First-principles data

We ran r²SCAN on interstitial Si in monoclinic HfO2 [P21/c] and found that its net atomic charge of Si from Bader analysis, defect charge state -2 is -0.26 e. We ran r²SCAN on Si on F's site in rhombohedral YOF [R-3m] (remark: this charge state isn't settled) and found that its net atomic charge of Si from Bader analysis, defect charge state -1 is -0.68 e.